Computed values

## α-cristobalite SiO₂(101) surface with 4.9 single silanol groups per nm², band of the antisymmetric Hf-O stretch of OH bonded to Hf (mixed with the bend of OH bonded to Hf; one mode per cell) at the reacting site before the step O-Hf(C5H5)(OH)2* + H2O → O-Hf(OH)3* + CpH (earlier: HfCp(NMe2)3 binds at O-H and loses NMe2 as HNMe2, then H2O replaces the grafted group's NMe2 with OH, releasing HNMe2 (twice)), slab model with a cell area of 1.6 nm²
rev-vdW-DF2 results
remark: not checked against measurements
infrared intensity per cell for polarization perpendicular to the surface: 0.9 km/mol

## bare Mo(110), band of the Si-H stretch of SiH bonded to three Mo (one mode per cell) at the reacting site after the step SiH4 → SiH3* + H*, 1.1 nm² cell
r2SCAN+rVV10 results
remark: not checked against measurements; the product may have lower forms
infrared intensity per cell for polarization perpendicular to the surface: 35 km/mol

## (001) face of silicon (2×1 structure, rest of the surface covered with H), band of the Ge-Si stretch of SiH3 bonded to Ge (mixed with the motion of the slab's own bonds; one mode per cell) at the reacting site after the step SiH3CH3(g) → SiH3* + CH3* (at the two atoms of one dimer (bare Si and bare Ge)), slab model with a cell area of 2.4 nm²
rev-vdW-DF2 results
remark: not checked against measurements; the product may have lower forms; less sure, as it couples to atoms that were held
infrared intensity per cell for polarization perpendicular to the surface: 0.0 km/mol

## a-InGaZnO₄ terminated by OH at an areal density of 6.9 nm⁻², band of the Ga-F stretch of F bonded to Ga and W (mixed with the W-O stretch of OH bonded to Ga and W; one mode per cell) at the reacting site before the step O-WF5* + H2O → O-WF4(OH)* + HF (earlier: WF6 binds at O-H and loses F as HF), slab model with a cell area of 1.2 nm²
r2SCAN+rVV10 results
remark: not checked against measurements; one small patch, and a learned potential made the glass
infrared intensity per cell for polarization perpendicular to the surface: 14 km/mol

## clean Ru(0001) surface, band of the C-O stretch of CO bonded to W (the higher in wavenumber of 2 such; one mode per cell) at the reacting site after the step W(CO)5* → W(CO)4* + CO* (earlier: W(CO)6 dissociates at its bond to CO), slab model with a cell area of 1.0 nm²
r2SCAN+rVV10 results
remark: not checked against measurements; the product may have lower forms
infrared intensity per cell for polarization perpendicular to the surface: 660 km/mol

## hydroxylated (1̄11) surface of monoclinic HfO₂ with 2.3 terminal OH/nm² and 2.3 bridging OH/nm², band of the bend of SiH bonded to Hf and two O (mixed with the antisymmetric Hf-O stretch of O bonded to three Hf and Si; wag of H bonded to Hf and Si; one mode per cell) at the reacting site after the step O-H* + SiH3(NSi2H6) → O-SiH3* + disilazane, slab model with a cell area of 1.3 nm²
r2SCAN+rVV10 results
remark: not checked against measurements; the product may have lower forms; less sure, as it couples to atoms that were held
infrared intensity per cell for polarization perpendicular to the surface: 0.3 km/mol

## hydroxylated h-La₂O₃(0001) slab carrying 10.0 OH groups per nm², band of the O-H stretch of weakly hydrogen-bonded OH bonded to three La (one mode per cell) at the reacting site after the step O-H* + SiMe3(NMe2) → O-SiMe3* + HNMe2, slab model with a cell area of 1.2 nm²
DFT (PBEsol) results
remark: not checked against measurements; one of several forms of this termination; the product may have lower forms; rough, from few k-points
in-plane infrared intensity Ix + Iy per cell: 25 km/mol

## hydroxylated α-Al₂O₃(0001) surface with 15.3 bridging OH groups per nm², band of the Hf-O stretch of O bonded to two Al and Hf (mixed with the Al-O stretch of O bonded to two Al and Hf; one mode per cell) at the reacting site after the step O-H* + HfI4 → O-HfI3* + HI, slab model with a cell area of 1.4 nm²
DFT (PBEsol) results
remark: not checked against measurements; the product may have lower forms
infrared intensity per cell for polarization perpendicular to the surface: 100 km/mol

## Ge(100)-(2×1) surface made up of H–Ge–Ge–SH dimers with all SH groups on one side of the row, band of the rock of CH3 bonded to N (the 2nd highest in wavenumber of 3 such; 3 modes per cell) at the reacting site after the step S-H* + Hf(NMe2)4 → S-Hf(NMe2)3* + HNMe2, slab model with a cell area of 1.3 nm²
DFT (PBEsol) results
remark: not checked against measurements; the product may have lower forms
infrared intensity per cell for polarization perpendicular to the surface: 5.0 km/mol